formula	space group	system	method	remark	result	lab value
WSSe	P-6m2	N substituting for Se, 1 in 8	PBE+D3(BJ)	-	calculated gap between the highest occupied and lowest unoccupied levels 0.000 eV	-
NaBiS2	I4_1/amd	-	PBE	-	mean atomic volume 24 Å^3/atom	-
InGaAlP3	P3m1	(11-20) slab, 4.0 Å thick film	PBE	-	ionization potential 5.7 eV	-
CsTlClI	P4mm	(110) surface, 13.7 Å film	PBEsol	-	conduction band minimum below the vacuum level 2.0 eV	-
Ta2NbC3	P-3m1	(10-10) slab, 10.9 Å thick film	revPBE	-	workfunction 3.8 eV	-
TaNb2HfC3	R3m	-	PBE	-	N(E) within ~0.2 eV of E_F 0.456 states/eV per atom	-
3R-MoSe2	R3m	sheet, 4 layers	r²SCAN+rVV10	doubtful	ionization potential 5.2 eV	-
Nb3CN2	Amm2	neutral interstitial C (C(i)), 30-site supercell	PBE	-	N(E) within ~0.4 eV of E_F 0.270 states/eV per atom	-
ZrSn3S8	C2/m	two-dimensional crystal, 1 layer thick	LDA	-	ionization potential 6.8 eV	-
hcp Sc	P6_3/mmc	(10-10) slab, 14.4 Å thick film	PBEsol	-	N(E) within ~0.2 eV of E_F 2.007 states/eV per atom	-
HfZrCSi	Pmc2_1	-	MACE-MPA-0 (machine-learned potential)	-	incompressibility 156 GPa	-
diamond cubic Si	Fd-3m	neutral interstitial O (O(i)), 32-atom host supercell, chemical potentials taken from the elemental phases	PBEsol	doubtful	E_form -2.4 eV	-
hcp Mg	-	(0001) slab, 5.2 Å thick film	PBEsol	-	γ_surf 0.7 J/m²	Mg (P63/mmc): mean surface energy = 0.79 J/m²
A15 Nb3Ge	-	neutral interstitial C (C(i)), 32-atom simulation cell, Nb-rich chemical potentials	PET-MAD-S 1.6 (machine-learned potential)	-	E_form 1.2 eV	-
MgZn5O6	P31m	-	rigid-ion Morse (force field)	-	elastic stiffness coefficient c44 42.44 GPa; VRH Poisson's ratio 0.381; longitudinal sound velocity v_l (polycrystalline) 6.070 km/s; transverse elastic wave velocity in the polycrystal 2.664 km/s; Debye characteristic temperature from elastic data 394.4 K	-
Ti4CN3	Cmmm	-	AM05	-	N(E) within ~0.4 eV of E_F 0.366 states/eV per atom	-